Simulation summary

- In5GaP3As3 [Cm]: SCAN mixing energy relative to In2PAs and Ga2PAs in the Cm structure 11.45 meV/atom